Computed values

Formula	Symmetry	Case	Functional	Remark	Result
a shorted capacitor of polar (Pca21) Hf0.5Zr0.5O2 (001) between W(110) electrodes	-	8 cation planes thick, ordered alloy, bcc W strained to fit the film, abrupt single-domain model, polarization counted from cubic fluorite, with Nb in place of all the outermost cations and 1/2 O added for each outermost cation at its top interface, polarized toward the top interface	TASK on r2SCAN+rVV10 geometries	not checked against measurements	top-interface CBO shift from the stoichiometric-interface value -0.40 eV
Mo	-	palladium–vacancy pair moving on the molybdenum sublattice, path: the lowest for long-range travel	DFT-PBEsol	this method missed its lab check	volume of migration, defined as +∂Em/∂p 0.2 Å³; lowest slope of migration energy vs. tensile biaxial strain in the (110) plane among hop orientations -73 meV/%; highest slope of migration energy vs. tensile biaxial strain in the (110) plane among hop orientations 67 meV/%; change in migration barrier per unit tensile strain, uniaxial stress along [100] -1 meV/%
InGaZnO₄ (amorphous, low density, 5.53 g/cm³)	-	In atom (with a share of the trapped electrons; neighbours O at 2.08, 2.18 and 2.18 Å; nearest metal In at 2.87 Å; 2.18 Å from the defect) at an O vacancy (charge 0; the missing O was bonded to 3 In and 1 Ga; nearest metals In at 2.2 Å, Ga at 2.2 Å, In at 2.4 Å, In at 2.8 Å and In at 3.0 Å)	HSE06 on r2SCAN geometries	such values missed their lab check, which had only other elements; a learned potential made the glass	C_Q(¹¹⁵In) -341 MHz; ηQ 0.28
gas-phase dissociative electron capture by GeH₂(AsH₃) producing the rearrangement ion [GeH(AsH₃)]⁻ and a free H atom	-	-	PBE0-D3(BJ)//ωB97X-D3(BJ)	not checked against measurements	thermodynamic threshold energy at 0 K 0.24 eV
gas-phase reaction [In(NMe2)]2 → 2 In(NMe2)	-	-	CCSD(T)//PBE0-D3(BJ)	not checked against measurements	dissociation enthalpy at 298 K 120.2 kJ/mol
amorphous In-Ga-Zn oxide (In:Ga:Zn = 2:2:1)	-	Zn atom (bonded to 4 O at 1.91 to 2.02 Å), defect-free, quenched sample 3	DFT (r2SCAN)	such values missed their lab check; a learned potential made the glass	⁶⁷Zn NQCC (C_Q) 21.8 MHz; ηQ 0.83
amorphous In-Ga-Zn oxide (In:Ga:Zn = 1:2:1)	-	O atom (of a hydroxyl; neighbours Zn at 2.02 Å (which has 5 O), Zn at 2.19 Å (4 O), In at 2.21 Å (5 O); H at 0.978 Å; 0.98 Å from the defect) at interstitial H (charge +1; as a hydroxyl; nearest metals Zn at 2.3 Å, Ga at 2.5 Å, In at 2.7 Å, Zn at 2.8 Å and Ga at 3.0 Å)	DFT (r2SCAN)	such values missed their lab check; a learned potential made the glass; includes a lasting rearrangement of the glass	NQCC C_Q for ¹⁷O -5.42 MHz; ηQ 0.73
oxidation reaction between aqueous ethaneperoxoic acid and the germanium-silicon bond of Ge(OSiH₃)₃-SiH₃ (cluster representation of SiGe with its native oxide on top)	-	3 additional explicit water molecules, 1 M etchant, stepwise oxidation	B3LYP-D4/C-PCM	this method missed its lab check; ωB97M-V's barriers for Ge and SiGe are far above those from measured etch rates	Gibbs energy change at 25 °C on going from the structure at the foot of the ωB97M-V barrier to the one at its top 43.1 kJ/mol
zinc-blende GaP	F-43m	Co on Ga's site, charge -1, 3 unpaired electrons, no free-carrier scattering	HSE06 (partly with r2SCAN force constants) + T-matrix and Boltzmann transport	the same calculation in r2SCAN missed its lab check on dopants that give free carriers; the defect's scattering is probably a little low; leaves out scattering by the defect's spin or reorientation; the change in the bonds probably reaches beyond the atoms calculated	critical defect concentration for a 10% drop in κL at room temperature 4.1e+19 per cm³; critical defect concentration for a 50% drop in κL at room temperature 5.4e+20 per cm³
In-Ga-Zn oxide (amorphous, 1:3:2 metal atomic ratio)	-	Ga atom (neighbours O at 1.87, 1.87, 1.92, 2.02 and 2.21 Å; nearest metal Zn at 2.91 Å; 2.2 Å from the defect) at interstitial H (charge 0; as H on metal; nearest metals Zn at 1.9 Å, In at 2.2 Å, Ga at 2.2 Å, Ga at 3.1 Å and Ga at 3.3 Å)	LAK on r2SCAN geometries	a learned potential made the glass; the structure isn't a minimum in HSE06; this form is never the stable one in HSE06	integrated s spin density within the atom's PAW sphere -0.007 electrons; on-site p spin magnetisation within the PAW radius -0.008 electrons; nd↑ − nd↓ in the atom's PAW sphere 0.001 electrons
bare ruthenium(0001)	-	reaction [C2H3O2]* + Ru(chd)(CO)3 → [C2H3O2]Ru(chd)(CO)2* + CO (Ru(chd)(CO)3 = tricarbonyl(1,3-cyclohexadiene)ruthenium) at a full inhibitor layer of acetic acid (bound by AcOH → C2H3O2* + ½ H2; 7.6 per nm²), 1.57 nm² periodic slab, gas held at 10 Pa	transition-state theory on rev-vdW-DF2//r2SCAN+rVV10	not checked against measurements; an unconfirmed saddle; with estimated vibrations	log10 of net reaction events per site per second at 150 °C, disregarding competing reactions -27.2; log10 of net reaction events per site per second at 250 °C, disregarding competing reactions -22.8; log10 of net reaction events per site per second at 350 °C, disregarding competing reactions -19.8
In-Ga-Zn oxide (amorphous, 1:1:4 metal atomic ratio)	-	O atom (neighbours Zn at 1.91 Å (which has 4 O), Zn at 1.96 Å (4 O), In at 2.05 Å (3 O); 3.22 Å from the defect) at an O vacancy (charge +1; the missing O was bonded to 1 In and 2 Zn; nearest metals Zn at 1.8 Å, In at 1.9 Å, Zn at 1.9 Å, Zn at 2.9 Å and In at 3.0 Å)	HSE06 on r2SCAN geometries	not checked against measurements; a learned potential made the glass; this form is never the stable one in HSE06	isotropic component of the ¹⁷O hyperfine tensor -21.7 MHz; smallest-magnitude principal value of the ¹⁷O hyperfine tensor -4.7 MHz; ¹⁷O hyperfine tensor eigenvalue of second-largest magnitude -5.2 MHz; principal ¹⁷O HFCC (largest in magnitude) -55.0 MHz